Computed values

* an O vacancy with added F near the interface of amorphous Al2O3 on amorphous SiO2, 0.6 Å into the amorphous Al2O3 from interface 1: TASK (remark: one site in one model; shallow levels aren't counted; includes a wider rearrangement of the stack) preferred charge state for a Fermi level at the valence band top of amorphous Al2O3 1 e, stable charge state with the Fermi level at the conduction band minimum of a-Al2O3 -1 e